DFT results

HSE06 (relaxed in HSE06) predicts that an O vacancy in amorphous InGaZnO4 (cooled at 3 K/ps) (168-atom sample no. 5) (remark: a learned potential made the glass; not checked against measurements; the RPA puts such levels lower in energy) has a thermodynamic (+2/0) level measured downwards from the conduction band minimum, with the site optimized separately for each charge state of -0.17 eV.